cubic AgO (space group Fm-3m), wavelength: 633, thickness: 10; DFT (r2SCAN); yellowness (b*) 20; C* (CIE L*C*h) 21; flat-surface solar absorptance 15 %; luminous transmittance in daylight (10 nm film) 77 %; width of the spectral range with hyperbolic behavior 0.00 eV; polarised reflectance contrast ΔR at 633 nm 0 points
RbCaTaO4 (space group R-3); DFT (r2SCAN) (remark: without LO-TO splitting); maximum zone-center phonon frequency (no LO-TO splitting) 866 cm^-1
orthorhombic Sr3H3I2Br (space group Pmm2); r2SCAN+rVV10; energy above the lowest-energy combination of other phases 7 meV/atom
hexagonal ScLa3Sb3Te2 (space group P63/mcm); r2SCAN+rVV10; enthalpy of formation -1.45 eV atom⁻¹
rhombohedral Cu3Na2KP2 (space group R-3m); hybrid DFT (HSE06); theoretical minimum direct band gap 1.28 eV
rhombohedral ordered K0.5Na0.5NbO3 (space group R3); hybrid DFT (HSE06); theoretical minimum direct band gap 3.78 eV
LiPt2Zn (space group Fm-3m); DFT (r2SCAN); average C_abs/V of a small sphere in water (λ = 700–1350 nm) 4.2 μm² per μm³; average C_abs/V of a small sphere in water (λ = 400–700 nm) 16.0 μm² per μm³
NbO2Br (space group Ama2); r2SCAN+rVV10; density ρ 4.91 g cm⁻³; energy above the lowest-energy combination of other phases -11 meV/atom; energy of cohesion 5.86 eV atom⁻¹